First-principles data

Ga5CoY in P4/mmm
functional: PBEsol
D(E) averaged from about 0.4 eV below to about 0.4 eV above EF: 0.353 states/eV per atom

PdPtSi2 (100) surface in Pmn21, 7.1 Å film
functional: PBE
remark: doubtful: it includes the strain energy of another functional's geometry
surface formation energy: 1.5 J/m^2